Simulation summary

r2SCAN run on BiAlCa2O6 (space group I4/m) finished: mean electron mass = 0.41 electron masses
HISS run on BiY2O2 (space group I4/mmm) finished: volume = 20.1 Å³ per atom
vdW-DF-cx run on CrLi2OF5 (space group Cm) finished: calculated band gap = 1.30 eV
r2SCAN run on Sc3FeN (space group Pm-3m) finished: energy of formation = -0.79 eV per atom
HSEsol run on InZr2As (space group R3m) finished: density of states within about 0.2 eV of the Fermi level = 0.434 states/eV per atom, mean Fermi velocity = 4.406 10⁵ m/s
PBEsol run on β-Cu3Ti, -1.5% uniaxial strain along [100] finished: lowest optical phonon at the zone centre (negative if imaginary) = 120.3 cm⁻¹
PBEsol run on Ag3TeF (space group R3) finished: volume = 20.6 Å³ per atom
PBEsol+D3(BJ) run on AgLiF2 (space group P6_3/mmc) finished: mean electronic relative permittivity = 3.534, long-wavelength refractive index (mean over directions) = 1.880, birefringence (extraordinary less ordinary index) = -0.106
LDA run on ScLa3O (space group Pm-3m) finished: density of states within about 0.4 eV of the Fermi level = 0.951 states/eV per atom
r2SCAN run on VZr2B4 (space group Immm), -1.2% biaxial strain in the (001) plane finished: calculated band gap = 0.00 eV
SCAN+rVV10 run on Ga2Mg6N (space group Fm-3m) finished: density of states within about 0.2 eV of the Fermi level = 0.414 states/eV per atom
r2SCAN+SOC run on AlAg2Pd2 (space group I4/mmm) finished: energy of formation = -0.50 eV per atom
PBEsol run on ordered AgCl0.75Br0.25 (space group I-42m), +0.75% uniaxial strain along [001] (remark: without LO-TO splitting) finished: top optical phonon = 203 cm⁻¹
PBEsol run on Ag3Mg5 (space group Cmmm) finished: resistivity at 300 K = 5.1 μΩ cm
HSE12s run on InSnNi2 (space group P4/mmm) finished: lowest optical phonon at the zone centre (negative if imaginary) = 68.73 cm⁻¹
TASK run on hexagonal Gd2O3 (space group P-3m1), -1.2% biaxial strain in the (10-10) plane finished: calculated band gap = 5.02 eV [observed: unstrained Gd2O3 (Ia-3): band gap = 5.5 eV]
LDA run on Sr4SnTe5 (space group R-3m) finished: calculated band gap = 1.47 eV
PBEsol run on ordered NiSn1.25Ge0.75 (space group P-43m) finished: volume = 18.1 Å³ per atom
TM run on SnInAu2 (space group R3m) (remark: doubtful) finished: mean Fermi velocity = 10.59 10⁵ m/s
MN15-L run on RbMg4P2As (space group P4/mmm), +2.4% uniaxial strain along [100] finished: calculated band gap = 1.47 eV
r2SCAN run on InK2Cl5 (space group C2), on the lattice of K2InBr5 finished: lowest optical phonon at the zone centre (negative if imaginary) = 39.15 cm⁻¹
rVV10 run on PtSnTiSe6 (space group P3m1), +1.2% biaxial strain in the (0001) plane finished: density of states within about 0.2 eV of the Fermi level = 0.301 states/eV per atom, energy relative to the unstrained cell = 2.673 meV/atom, mean in-plane stress, positive in tension = 1.447 GPa
OFR2 run on ordered ZnS0.5Se0.5 (space group P3m1), +0.5% biaxial strain in the (0001) plane finished: volume = 21.0 Å³ per atom
OFR2 run on ordered Ga0.75Al0.25P (space group R3m), -2.4% uniaxial strain along [0001], other dimensions held finished: calculated band gap = 1.46 eV
PBEsol run on CaLiAs (space group P-6m2) finished: elastic constant C33 = 101.3 GPa, elastic constant C44 = 16.95 GPa, Poisson's ratio (Hill average) = 0.234, longitudinal speed of sound in a polycrystal = 5.106 km/s, transverse speed of sound in a polycrystal = 3.008 km/s, elastic Debye temperature = 359.9 K
HSE06 run on In2CuAgTe4 (space group I-4), at 4 GPa finished: lattice constant a = 6.210 Å, lattice constant c = 12.43 Å, density = 6.316 g/cm³, mean distance to the nearest neighbour = 2.617 Å
LDA run on ordered BaZn0.5Cd0.5 (space group Fm-3m) finished: density of states within about 0.2 eV of the Fermi level = 0.765 states/eV per atom, mean Fermi velocity = 4.928 10⁵ m/s
r2SCAN run on AuPtRhMg (space group Pmmm) finished: volume = 15.5 Å³ per atom
r2SCAN run on SnPb3S8 (space group P422) (remark: doubtful: the cell and its end members may not have kept one structure) finished: energy of mixing from PbS2 and SnS2 in the I4/mcm structure = 0.869 meV/atom
SCAN run on IrLi2Sb (space group F-43m) finished: density of states within about 0.2 eV of the Fermi level = 0.423 states/eV per atom, mean Fermi velocity = 7.290 10⁵ m/s
LDA run on AlInGaZr (space group Pmmm) (remark: without LO-TO splitting) finished: top optical phonon = 276 cm⁻¹
r2SCAN run on MgInBr2Cl (space group P4/mmm), +3% uniaxial strain along [110], other dimensions held finished: calculated band gap = 3.14 eV